Calculations on SnSi2Ge3 (Pmn21, #31) with PBE yield a frequency of the lowest Γ-point optical mode (negative values denote imaginary frequencies) of 56.77 cm⁻¹.